monoclinic NbW4S10 (niobium tungsten sulfide) (No. 8) | PET-OMAD-S (machine-learned potential) (remark: doubtful: it includes the strain energy of another functional's geometry) | E_form -0.96 eV atom⁻¹
monoclinic WAs2 (tungsten arsenide) (No. 12) | PET-MAD-S 1.6 (machine-learned potential) | E_form -0.08 eV atom⁻¹
hexagonal Sc3CuZn3Si2 (scandium copper zinc silicide) (No. 189) | SevenNet-l3i5 (machine-learned potential) | E_form -0.59 eV atom⁻¹
Cs2Pt3S4 (Fmmm) | TM | E_form -0.78 eV atom⁻¹
Li4AgCu (Amm2) | DFT-PBEsol | E_form -0.05 eV atom⁻¹
rhombohedral PtNiF2 (platinum nickel fluoride) (No. 166) | DFT-HSE06 (remark: doubtful: it includes the strain energy of another functional's geometry) | E_form -1.35 eV atom⁻¹
rhombohedral Hf4Ti3C2N5 (No. 160) | r²SCAN+SOC (remark: doubtful: it includes the strain energy of another functional's geometry) | E_form -1.68 eV atom⁻¹
monoclinic La2Ni4Sb2CN (No. 12) | r²SCAN+rVV10 | E_form -0.57 eV atom⁻¹
monoclinic As3PSe6 (No. 8) | r²SCAN+D3(BJ) | E_form -0.06 eV atom⁻¹
tetragonal Ti3Mo2Pt intermetallic (No. 123) | BEEF-vdW (remark: doubtful: it includes the strain energy of another functional's geometry) | E_form -0.40 eV atom⁻¹
HfFe5B2 (Immm) | r²SCAN+rVV10 (remark: doubtful: it includes the strain energy of another functional's geometry) | E_form -0.30 eV atom⁻¹
MgIn4Ga4 (I4/mmm) | DFT-r2SCAN (remark: doubtful: it includes the strain energy of another functional's geometry) | E_form 0.06 eV atom⁻¹